Computed values

With r²SCAN ΔSCF on HSE06 geometries, we obtain for a Ge atom (bonded to 3 Si at 2.40 to 2.69 Å and 1 Ge at 2.45 Å; 3.5 Å from the defect's centre; 4.7 Å into the Si0.5Ge0.5 from the interface) at a Ge vacancy (charge -2; 2.1 Å into the Si0.5Ge0.5 from the interface) in a stack of fully strained Si<sub>0.5</sub>Ge<sub>0.5</sub> epilayer on (001)-oriented silicon (remark: atoms' shifts narrowly missed their lab check; one small model of the interface) a Ge 2p XPS peak shift towards higher binding energy from the mean peak position inside defect-free Si<sub>0.5</sub>Ge<sub>0.5</sub> of -0.87 eV.
With LAK on r²SCAN geometries, we obtain for the nearest metal to an H on metal at interstitial H (charge -1) in amorphous indium gallium zinc oxide with an atomic ratio of In:Ga:Zn = 2:3:1 (remark: such values missed their lab check; a learned potential made the glass; some sites include a lasting rearrangement of the glass; most sites probably have a lower form) a ⁶⁷Zn QCC magnitude (C_Q), avg. of 6 sites where the metal is Zn of 22.4 MHz, a ⁶⁷Zn NMR quadrupolar coupling magnitude abs(C_Q), lowest of 6 Zn sites of 8.0 MHz, a 6-site maximum of the magnitude of C_Q = eQV_zz/h for Zn-67 where the atom in question is Zn of 41.7 MHz, a spread (1 s.d.) in the absolute value of the nuclear quadrupole coupling constant C_Q of ⁶⁷Zn among 6 sites where the atom is zinc of 12.6 MHz, a ⁶⁷Zn NQCC magnitude abs(C_Q), averaged over the 3 sites where it is bonded to 3 O and 1 H of 26.5 MHz and a ⁶⁷Zn NQCC magnitude abs(C_Q), averaged over the 3 sites where it is bonded to 4 O and 1 H of 18.4 MHz.
With HSE06 ΔSCF on r²SCAN geometries, we obtain for an O atom (neighbours Ga at 1.85 Å (which has 4 O), Ga at 1.96 Å (5 O), Zn at 2.01 Å (4 O), Ga at 2.18 Å (5 O)) in amorphous GaZnO_x (Ga/Zn = 1/1) (defect-free, quenched sample 5) (remark: not checked against measurements; a learned potential made the glass) an O 1s binding energy relative to the average for oxygen in the defect-free film of 0.26 eV.
With LAK on r²SCAN geometries, we obtain for a Zn atom (bonded to 5 O at 1.99 to 2.36 Å) in amorphous In-Zn oxide (In:Zn = 1:1) (defect-free, quenched sample 5) (remark: such values missed their lab check; a learned potential made the glass) a C_Q (e²qQ/h) of ⁶⁷Zn of 20.8 MHz.